First-principles data

Crystal & System & Theory & Remark & Result \\
\hline
gaseous Pt(CO)3(PH3) & name: tricarbonyl(phosphine)platinum & G0W0@ωB97X-D3(BJ)//ωB97X-D3(BJ) & not checked against measurements & binding energy of occupied level 7 (counted from the highest, with levels of like energy grouped) 16.6 eV; binding energy of occupied level 8 (counted from the highest, with levels of like energy grouped) 18.9 eV; binding energy of occupied level 9 (counted from the highest, with levels of like energy grouped) 19.1 eV; binding energy of occupied level 10 (counted from the highest, with levels of like energy grouped) 21.8 eV; binding energy of occupied level 11 (counted from the highest, with levels of like energy grouped) 34.8 eV \\
gaseous Ti(NMe2)4 & name: tetrakis(dimethylamido)titanium (TDMAT) & G0W0@ωB97X-D3(BJ)//ωB97X-D3(BJ) & not checked against measurements & binding energy of occupied level 7 (counted from the highest, with levels of like energy grouped) 13.5 eV; binding energy of occupied level 8 (counted from the highest, with levels of like energy grouped) 14.7 eV; binding energy of occupied level 9 (counted from the highest, with levels of like energy grouped) 15.0 eV; binding energy of occupied level 10 (counted from the highest, with levels of like energy grouped) 15.4 eV; binding energy of occupied level 11 (counted from the highest, with levels of like energy grouped) 15.7 eV; binding energy of occupied level 12 (counted from the highest, with levels of like energy grouped) 19.5 eV \\
gaseous Ru(PhEt) & name: (ethylbenzene)ruthenium & G0W0@ωB97X-D3(BJ)//ωB97X-D3(BJ) & not checked against measurements & binding energy of occupied level 7 (counted from the highest, with levels of like energy grouped) 10.0 eV; binding energy of occupied level 8 (counted from the highest, with levels of like energy grouped) 10.2 eV; binding energy of occupied level 9 (counted from the highest, with levels of like energy grouped) 10.4 eV; binding energy of occupied level 10 (counted from the highest, with levels of like energy grouped) 11.8 eV; binding energy of occupied level 11 (counted from the highest, with levels of like energy grouped) 12.0 eV; binding energy of occupied level 12 (counted from the highest, with levels of like energy grouped) 12.5 eV \\
gaseous Ir(allyl)(CO) & name: (allyl)(carbonyl)iridium & G0W0@ωB97X-D3(BJ)//ωB97X-D3(BJ) & not checked against measurements & binding energy of occupied level 7 (counted from the highest, with levels of like energy grouped) 13.6 eV; binding energy of occupied level 8 (counted from the highest, with levels of like energy grouped) 14.1 eV; binding energy of occupied level 9 (counted from the highest, with levels of like energy grouped) 15.0 eV; binding energy of occupied level 10 (counted from the highest, with levels of like energy grouped) 15.1 eV; binding energy of occupied level 11 (counted from the highest, with levels of like energy grouped) 15.7 eV; binding energy of occupied level 12 (counted from the highest, with levels of like energy grouped) 16.8 eV \\
gaseous Nb(NtBu)Br3 & name: tribromo(tert-butylimido)niobium & G0W0@ωB97X-D3(BJ)//ωB97X-D3(BJ) & not checked against measurements & binding energy of occupied level 7 (counted from the highest, with levels of like energy grouped) 12.5 eV; binding energy of occupied level 8 (counted from the highest, with levels of like energy grouped) 12.8 eV; binding energy of occupied level 9 (counted from the highest, with levels of like energy grouped) 13.2 eV; binding energy of occupied level 10 (counted from the highest, with levels of like energy grouped) 13.6 eV; binding energy of occupied level 11 (counted from the highest, with levels of like energy grouped) 14.4 eV; binding energy of occupied level 12 (counted from the highest, with levels of like energy grouped) 15.7 eV \\
gaseous Zn(OAc) & name: (acetato)zinc & G0W0@ωB97X-D3(BJ)//ωB97X-D3(BJ) & not checked against measurements & binding energy of occupied level 7 (counted from the highest, with levels of like energy grouped) 13.8 eV; binding energy of occupied level 8 (counted from the highest, with levels of like energy grouped) 14.5 eV; binding energy of occupied level 9 (counted from the highest, with levels of like energy grouped) 15.9 eV; binding energy of occupied level 10 (counted from the highest, with levels of like energy grouped) 15.9 eV; binding energy of occupied level 11 (counted from the highest, with levels of like energy grouped) 16.0 eV; binding energy of occupied level 12 (counted from the highest, with levels of like energy grouped) 17.4 eV \\
gaseous NbS2 & name: niobium disulfide & G0W0@ωB97X-D3(BJ)//ωB97X-D3(BJ) & not checked against measurements & binding energy of occupied level 7 (counted from the highest, with levels of like energy grouped) 11.0 eV; binding energy of occupied level 8 (counted from the highest, with levels of like energy grouped) 19.7 eV; binding energy of occupied level 9 (counted from the highest, with levels of like energy grouped) 19.9 eV \\
gaseous Ni(CO)2(N2) & name: dicarbonyl(dinitrogen)nickel & G0W0@ωB97X-D3(BJ)//ωB97X-D3(BJ) & not checked against measurements & binding energy of occupied level 7 (counted from the highest, with levels of like energy grouped) 15.7 eV; binding energy of occupied level 8 (counted from the highest, with levels of like energy grouped) 15.9 eV; binding energy of occupied level 9 (counted from the highest, with levels of like energy grouped) 16.4 eV; binding energy of occupied level 10 (counted from the highest, with levels of like energy grouped) 16.9 eV; binding energy of occupied level 11 (counted from the highest, with levels of like energy grouped) 19.0 eV; binding energy of occupied level 12 (counted from the highest, with levels of like energy grouped) 20.0 eV \\
gaseous InMe(nBu) & name: butyl(methyl)indium & G0W0@ωB97X-D3(BJ)//ωB97X-D3(BJ) & not checked against measurements & binding energy of occupied level 7 (counted from the highest, with levels of like energy grouped) 13.1 eV; binding energy of occupied level 8 (counted from the highest, with levels of like energy grouped) 13.5 eV; binding energy of occupied level 9 (counted from the highest, with levels of like energy grouped) 13.7 eV; binding energy of occupied level 10 (counted from the highest, with levels of like energy grouped) 14.5 eV; binding energy of occupied level 11 (counted from the highest, with levels of like energy grouped) 15.6 eV; binding energy of occupied level 12 (counted from the highest, with levels of like energy grouped) 15.8 eV \\
gaseous P(NCO)3 & name: tris(isocyanato)phosphine & G0W0@ωB97X-D3(BJ)//ωB97X-D3(BJ) & - & binding energy of occupied level 7 (counted from the highest, with levels of like energy grouped) 17.0 eV; binding energy of occupied level 8 (counted from the highest, with levels of like energy grouped) 17.9 eV; binding energy of occupied level 9 (counted from the highest, with levels of like energy grouped) 19.3 eV \\
gaseous Rh(CO)3 & name: tricarbonylrhodium & G0W0@ωB97X-D3(BJ)//ωB97X-D3(BJ) & not checked against measurements & binding energy of occupied level 7 (counted from the highest, with levels of like energy grouped) 10.1 eV; binding energy of occupied level 8 (counted from the highest, with levels of like energy grouped) 10.3 eV; binding energy of occupied level 9 (counted from the highest, with levels of like energy grouped) 14.7 eV; binding energy of occupied level 10 (counted from the highest, with levels of like energy grouped) 15.9 eV; binding energy of occupied level 11 (counted from the highest, with levels of like energy grouped) 16.3 eV; binding energy of occupied level 12 (counted from the highest, with levels of like energy grouped) 16.6 eV \\
gaseous Al(NMe2)2 & name: bis(dimethylamido)aluminium & G0W0@ωB97X-D3(BJ)//ωB97X-D3(BJ) & not checked against measurements & binding energy of occupied level 7 (counted from the highest, with levels of like energy grouped) 12.9 eV; binding energy of occupied level 8 (counted from the highest, with levels of like energy grouped) 13.7 eV; binding energy of occupied level 9 (counted from the highest, with levels of like energy grouped) 14.9 eV; binding energy of occupied level 10 (counted from the highest, with levels of like energy grouped) 15.1 eV; binding energy of occupied level 11 (counted from the highest, with levels of like energy grouped) 15.4 eV; binding energy of occupied level 12 (counted from the highest, with levels of like energy grouped) 15.6 eV \\
gaseous TiEtCl & name: chloro(ethyl)titanium & G0W0@ωB97X-D3(BJ)//ωB97X-D3(BJ) & not checked against measurements & binding energy of occupied level 7 (counted from the highest, with levels of like energy grouped) 13.0 eV; binding energy of occupied level 8 (counted from the highest, with levels of like energy grouped) 13.7 eV; binding energy of occupied level 9 (counted from the highest, with levels of like energy grouped) 15.5 eV; binding energy of occupied level 10 (counted from the highest, with levels of like energy grouped) 16.0 eV; binding energy of occupied level 11 (counted from the highest, with levels of like energy grouped) 20.3 eV; binding energy of occupied level 12 (counted from the highest, with levels of like energy grouped) 23.4 eV \\
gaseous Mo(NtBu)(NMe2)2 & name: (tert-butylimido)bis(dimethylamido)molybdenum & G0W0@ωB97X-D3(BJ)//ωB97X-D3(BJ) & not checked against measurements; a ground state's spin is unsure & binding energy of occupied level 7 (counted from the highest, with levels of like energy grouped) 12.1 eV; binding energy of occupied level 8 (counted from the highest, with levels of like energy grouped) 12.1 eV; binding energy of occupied level 9 (counted from the highest, with levels of like energy grouped) 12.4 eV; binding energy of occupied level 10 (counted from the highest, with levels of like energy grouped) 12.9 eV; binding energy of occupied level 11 (counted from the highest, with levels of like energy grouped) 13.0 eV; binding energy of occupied level 12 (counted from the highest, with levels of like energy grouped) 13.3 eV \\
gaseous VO(OiPr)2 & name: diisopropoxooxovanadium & G0W0@ωB97X-D3(BJ)//ωB97X-D3(BJ) & not checked against measurements & binding energy of occupied level 7 (counted from the highest, with levels of like energy grouped) 12.6 eV; binding energy of occupied level 8 (counted from the highest, with levels of like energy grouped) 13.0 eV; binding energy of occupied level 9 (counted from the highest, with levels of like energy grouped) 13.0 eV; binding energy of occupied level 10 (counted from the highest, with levels of like energy grouped) 13.2 eV; binding energy of occupied level 11 (counted from the highest, with levels of like energy grouped) 13.2 eV; binding energy of occupied level 12 (counted from the highest, with levels of like energy grouped) 13.9 eV \\
gaseous PtBr2(CO) & name: dibromo(carbonyl)platinum & G0W0@ωB97X-D3(BJ)//ωB97X-D3(BJ) & not checked against measurements & binding energy of occupied level 7 (counted from the highest, with levels of like energy grouped) 12.5 eV; binding energy of occupied level 8 (counted from the highest, with levels of like energy grouped) 12.8 eV; binding energy of occupied level 9 (counted from the highest, with levels of like energy grouped) 13.8 eV; binding energy of occupied level 10 (counted from the highest, with levels of like energy grouped) 14.2 eV; binding energy of occupied level 11 (counted from the highest, with levels of like energy grouped) 17.8 eV; binding energy of occupied level 12 (counted from the highest, with levels of like energy grouped) 18.6 eV \\
gaseous GeF(NH2)2 & name: diamidofluorogermanium & G0W0@ωB97X-D3(BJ)//ωB97X-D3(BJ) & not checked against measurements & binding energy of occupied level 7 (counted from the highest, with levels of like energy grouped) 14.5 eV; binding energy of occupied level 8 (counted from the highest, with levels of like energy grouped) 14.7 eV; binding energy of occupied level 9 (counted from the highest, with levels of like energy grouped) 14.8 eV; binding energy of occupied level 10 (counted from the highest, with levels of like energy grouped) 15.1 eV; binding energy of occupied level 11 (counted from the highest, with levels of like energy grouped) 16.9 eV; binding energy of occupied level 12 (counted from the highest, with levels of like energy grouped) 17.2 eV \\
gaseous SO2F & name: fluorodioxosulfur & G0W0@ωB97X-D3(BJ)//ωB97X-D3(BJ) & not checked against measurements & binding energy of occupied level 7 (counted from the highest, with levels of like energy grouped) 16.6 eV; binding energy of occupied level 8 (counted from the highest, with levels of like energy grouped) 17.0 eV; binding energy of occupied level 9 (counted from the highest, with levels of like energy grouped) 18.4 eV; binding energy of occupied level 10 (counted from the highest, with levels of like energy grouped) 18.5 eV; binding energy of occupied level 11 (counted from the highest, with levels of like energy grouped) 18.9 eV; binding energy of occupied level 12 (counted from the highest, with levels of like energy grouped) 19.6 eV \\
gaseous GeH2(GeH3) & name: (germyl)dihydridogermanium & G0W0@ωB97X-D3(BJ)//ωB97X-D3(BJ) & not checked against measurements & binding energy of occupied level 7 (counted from the highest, with levels of like energy grouped) 16.8 eV; binding energy of occupied level 8 (counted from the highest, with levels of like energy grouped) 17.3 eV; binding energy of occupied level 9 (counted from the highest, with levels of like energy grouped) 19.1 eV \\
gaseous Si(nBu)Cl3 & name: butyltrichlorosilane & G0W0@ωB97X-D3(BJ)//ωB97X-D3(BJ) & - & binding energy of occupied level 7 (counted from the highest, with levels of like energy grouped) 13.2 eV; binding energy of occupied level 8 (counted from the highest, with levels of like energy grouped) 13.6 eV; binding energy of occupied level 9 (counted from the highest, with levels of like energy grouped) 14.5 eV; binding energy of occupied level 10 (counted from the highest, with levels of like energy grouped) 14.6 eV; binding energy of occupied level 11 (counted from the highest, with levels of like energy grouped) 15.2 eV; binding energy of occupied level 12 (counted from the highest, with levels of like energy grouped) 15.3 eV \\
gaseous Ge(SH)3 & name: tris(sulfanyl)germanium & G0W0@ωB97X-D3(BJ)//ωB97X-D3(BJ) & not checked against measurements & binding energy of occupied level 7 (counted from the highest, with levels of like energy grouped) 11.9 eV; binding energy of occupied level 8 (counted from the highest, with levels of like energy grouped) 13.5 eV; binding energy of occupied level 9 (counted from the highest, with levels of like energy grouped) 13.9 eV; binding energy of occupied level 10 (counted from the highest, with levels of like energy grouped) 14.4 eV; binding energy of occupied level 11 (counted from the highest, with levels of like energy grouped) 16.6 eV; binding energy of occupied level 12 (counted from the highest, with levels of like energy grouped) 17.0 eV \\
gaseous CoCp(PH3) & name: (cyclopentadienyl)(phosphine)cobalt & G0W0@ωB97X-D3(BJ)//ωB97X-D3(BJ) & not checked against measurements & binding energy of occupied level 7 (counted from the highest, with levels of like energy grouped) 8.2 eV; binding energy of occupied level 8 (counted from the highest, with levels of like energy grouped) 8.4 eV; binding energy of occupied level 9 (counted from the highest, with levels of like energy grouped) 8.4 eV; binding energy of occupied level 10 (counted from the highest, with levels of like energy grouped) 8.5 eV; binding energy of occupied level 11 (counted from the highest, with levels of like energy grouped) 9.5 eV; binding energy of occupied level 12 (counted from the highest, with levels of like energy grouped) 9.8 eV \\
gaseous CoI2 & name: cobalt diiodide & G0W0@ωB97X-D3(BJ)//ωB97X-D3(BJ) & not checked against measurements & binding energy of occupied level 7 (counted from the highest, with levels of like energy grouped) 11.6 eV; binding energy of occupied level 8 (counted from the highest, with levels of like energy grouped) 12.2 eV; binding energy of occupied level 9 (counted from the highest, with levels of like energy grouped) 13.0 eV; binding energy of occupied level 10 (counted from the highest, with levels of like energy grouped) 14.3 eV; binding energy of occupied level 11 (counted from the highest, with levels of like energy grouped) 14.5 eV; binding energy of occupied level 12 (counted from the highest, with levels of like energy grouped) 15.1 eV \\